DD-RSH-CAM gives a Mn_Zn center (site 2 of 3) in Zn₃HgCd₃Te₇ (Cm, No. 8) (1-in-9 replacement) a calculated widest gap near the Fermi level of 1.496 eV, a calculated gap between filled and empty levels of 1.496 eV, a net spin moment of the cell of 5 μB and a largest spin moment on one atom of 4.620 μB.
HSE06 predicts that TiAl₄O₈ (C2/m, No. 12) has a calculated widest gap near the Fermi level of 4.260 eV and a calculated gap between filled and empty levels of 4.260 eV.